{"compound": "amorphous Ge26Se56Te18", "method": "r2SCAN+rVV10", "remark": "a learned potential made the glass", "mean Born charge (Ge) [e]": 2.39, "mean Born charge (Se) [e]": -1.15, "mean Born charge (Te) [e]": 0.11}
{"compound": "amorphous Ti52Ga48 oxide", "method": "r2SCAN+rVV10", "remark": "a learned potential made the glass", "mean Born charge (Ga) [e]": 3.28, "mean Born charge (O) [e]": -2.30, "mean Born charge (Ti) [e]": 4.77}
{"compound": "a-Al0.75La0.25O1.5", "method": "r2SCAN+rVV10", "remark": "a learned potential made the glass", "mean Born charge (Al) [e]": 2.71, "mean Born charge (La) [e]": 3.95, "mean Born charge (O) [e]": -2.01}
{"compound": "a-Hf0.5Lu0.5O1.75", "method": "r2SCAN+rVV10", "remark": "a learned potential made the glass", "mean Born charge (Hf) [e]": 4.77, "mean Born charge (Lu) [e]": 3.67, "mean Born charge (O) [e]": -2.42}
{"compound": "amorphous Ga60Sn40 oxide", "method": "r2SCAN+rVV10", "remark": "a learned potential made the glass", "mean Born charge (Ga) [e]": 3.05, "mean Born charge (O) [e]": -2.03, "mean Born charge (Sn) [e]": 4.05}
{"compound": "a-Si0.7Ge0.3O2", "method": "r2SCAN+rVV10", "remark": "a learned potential made the glass; the cells have voids", "mean Born charge (Ge) [e]": 3.19, "mean Born charge (O) [e]": -1.62, "mean Born charge (Si) [e]": 3.25}
{"compound": "amorphous Hf95Si5 oxide", "method": "r2SCAN+rVV10", "remark": "a learned potential made the glass", "mean Born charge (Hf) [e]": 4.97, "mean Born charge (O) [e]": -2.45, "mean Born charge (Si) [e]": 3.71}
{"compound": "amorphous zirconium lanthanum oxynitride (La/(Zr+La) = 0.08, N/(N+O) = 0.12)", "method": "r2SCAN+rVV10", "remark": "a learned potential made the glass", "mean Born charge (La) [e]": 4.43, "mean Born charge (N) [e]": -3.29, "mean Born charge (O) [e]": -2.66, "mean Born charge (Zr) [e]": 5.12}
{"compound": "a-Zr0.5Bi0.25Ti0.25O1.88", "method": "r2SCAN+rVV10", "remark": "a learned potential made the glass", "mean Born charge (Bi) [e]": 4.34, "mean Born charge (O) [e]": -2.65, "mean Born charge (Ti) [e]": 4.90, "mean Born charge (Zr) [e]": 5.33}
{"compound": "a-Hf0.65Ti0.19La0.16O1.92", "method": "r2SCAN+rVV10", "remark": "a learned potential made the glass", "mean Born charge (Hf) [e]": 5.02, "mean Born charge (La) [e]": 4.36, "mean Born charge (O) [e]": -2.53, "mean Born charge (Ti) [e]": 4.76}
{"compound": "amorphous Zr42Al23Hf18Si17 oxide", "method": "r2SCAN+rVV10", "remark": "a learned potential made the glass", "mean Born charge (Al) [e]": 2.99, "mean Born charge (Hf) [e]": 4.77, "mean Born charge (O) [e]": -2.24, "mean Born charge (Si) [e]": 3.47, "mean Born charge (Zr) [e]": 4.93}
{"compound": "a-Al0.68Hf0.2Nb0.12O1.72", "method": "r2SCAN+rVV10", "remark": "a learned potential made the glass", "mean Born charge (Al) [e]": 2.98, "mean Born charge (Hf) [e]": 4.75, "mean Born charge (Nb) [e]": 5.36, "mean Born charge (O) [e]": -2.10}